| crystal | system | method | spin multiplicity of the ground state |
|---|---|---|---|
| gaseous RuH | name: ruthenium monohydride | ωB97M-V//ωB97X-D3(BJ) | 4 |